DFT-HSE06 gives As on N's site next to F on N's site in wurtzite GaN (space group P63mc) (net spin 0 μB at charge +2 and 1 μB at charge +1, in a metastable form at charge +2) (remark: one charge is never the lowest (negative U); from an extrapolated curve; such barriers missed their lab check, and real ones can be far lower) a classical capture barrier from the configuration-coordinate curves (electron capture at charge +2) of 0.06 eV, a Marcus capture barrier (electron capture at charge +2) of 0.06 eV and a Marcus capture barrier (hole capture at charge +1) of 0.22 eV.